Calculations on Ni2Si2Zr (space group I4/mmm) (ε_biax = +1.2% in the (001) plane) with TM yield an average DOS within approximately ±0.2 eV of the Fermi level of 0.554 states/eV per atom, an energy difference ΔE with respect to the unstrained lattice of 2.530 meV per atom and a ⟨σ∥⟩ (tension positive) of 2.848 GPa.
With r²SCAN, we obtain for CdTe5 (space group P2/m) a V/N of 32.0 Å3/atom.
With GGA-PBEsol, we obtain for Mg2YLu2In (space group P3m1) a V/N of 24.9 Å3/atom.
Calculations on Cl5FSrZn2 (space group Cm) with r²SCAN yield a heat of formation of -1.99 eV per atom.